Computed values

Compound; Symmetry; Theory; Remark; Result
Bi3InTe6; R3m; DFT-HSE06; -; "calculated smallest direct gap 0.86 eV; calculated energy gap including spin-orbit interaction 0.05 eV"
fergusonite YNbO4; C2/c; HSE06 (on a learned potential's structures, which DFT didn't relax again where its forces were small, with any size correction from that potential's own relaxations, and in HSE06's lattice); here with no correction for the supercell's size; HSE06 hybrid-functional 3D percolation barrier for oxygen vacancy hopping 0.85 eV